compound & case & method & remark & ΔE_el for the reaction [eV] & ΔG_rxn (200 °C, each gas at 1 bar) [eV] & ΔG_rxn (300 °C, each gas at 1 bar) [eV] & ΔG_rxn (400 °C, each gas at 1 bar) [eV] \\
\hline
reaction 5 TiF4(g) + 112/9 SiCl4(g) + 16 H2(g) → Ti5Si3(s) + 80/9 SiCl2F2(g) + 5/9 SiF4(g) + 32 HCl(g) & - & optB88-vdW//rev-vdW-DF2 & this method missed its lab check, putting depositions too far uphill & 23.09 & 16.84 & 15.49 & 14.15 \\
Rh(CH2CHCH2)(CO)2(g) + 7/2 O3(g) -> Rh(s) + 5 CO2(g) + 5/2 H2O(g) & - & rev-vdW-DF2 & this method missed its lab check, putting depositions too far uphill & -27.82 & -29.28 & -29.62 & -29.96 \\
reaction MoCl4(g) + 1/2 H2(g) + NH3(g) → MoN(s) + 4 HCl(g) & - & r2SCAN+rVV10//rev-vdW-DF2 & this method missed its lab check, putting depositions too far uphill & 0.65 & -0.34 & -0.49 & -0.64 \\
TiCl4(g) + 2 Si3H8(g) → TiSi2(s) + 2 SiCl2(g) + 4 H2(g) + 2 SiH4(g) & - & r2SCAN+rVV10//rev-vdW-DF2 & this method missed its lab check, putting depositions too far uphill & 2.81 & -0.06 & -0.60 & -1.13 \\
reaction NiCp(NO)(g) + 2 SiH2I2(g) → NiSi(s) + CpH(g) + SiI4(g) + 1/2 H2(g) + 1/2 N2(g) + H2O(g) & - & optB88-vdW//rev-vdW-DF2 & this method missed its lab check, putting depositions too far uphill & -3.42 & -3.74 & -3.84 & -3.94 \\
reaction ZrCpCl3(g) + 7 Al(C2H5)3(g) → ZrAl3(s) + Al(C2H5)2Cp(g) + 3 AlCl(g) + 19 C2H4(g) + 19/2 H2(g) & - & rev-vdW-DF2 & this method missed its lab check, putting depositions too far uphill & 21.31 & 3.39 & 0.24 & -2.89 \\
TiF4(g) + (4/3) NH3(g) = TiN(s) + (1/6) N2(g) + 4 HF(g) & - & optB88-vdW//rev-vdW-DF2 & this method missed its lab check, putting depositions too far uphill & 3.15 & 1.99 & 1.78 & 1.57 \\
HfBr4(g) + 3 SiH3N(CH3)2(g) → HfSi(s) + 3 HN(CH3)2(g) + 2 SiBr2(g) + 3 H2(g) & - & optB88-vdW//rev-vdW-DF2 & this method missed its lab check, putting depositions too far uphill & 4.53 & 2.14 & 1.64 & 1.15 \\
reaction Ni(tmeda)Cl2(g) + 2 Zn(C2H5)2(g) → Ni(s) + 2 Zn(C2H5)Cl(g) + 3/2 C2H4(g) + 1/2 C2H6(g) + 2 C2H2(g) + 2 HCN(g) + 11/2 H2(g) & tmeda: tetramethylethylenediamine & r2SCAN+rVV10//rev-vdW-DF2 & this method missed its lab check, putting depositions too far uphill & 10.87 & 1.83 & 0.29 & -1.25 \\
reaction 3 Mo(N(CH3)2)4(g) + SiHCl3(g) → Mo3Si(s) + 12 CH3NCH2(g) + 5 H2(g) + 3 HCl(g) & - & RPBE//rev-vdW-DF2 & this method missed its lab check, putting depositions too far uphill & 7.92 & -5.27 & -7.60 & -9.93 \\
reaction Co(iPr-amd)2(g) + 6 HCHO(g) → Co(s) + 6 C2H2(g) + 4 HCN(g) + 6 CO(g) + 15 H2(g) & iPr-amd: N,N'-diisopropylacetamidinate & optB88-vdW//rev-vdW-DF2 & this method missed its lab check, putting depositions too far uphill & 26.29 & 6.21 & 2.84 & -0.58 \\
reaction 2 Zn(C2H5)2(g) + WO2Cl2(g) → W(s) + 2 Zn(C2H5)Cl(g) + C2H4(g) + 2 CO(g) + 3 H2(g) & - & optB88-vdW//rev-vdW-DF2 & this method missed its lab check, putting depositions too far uphill & 3.70 & -0.15 & -0.80 & -1.46 \\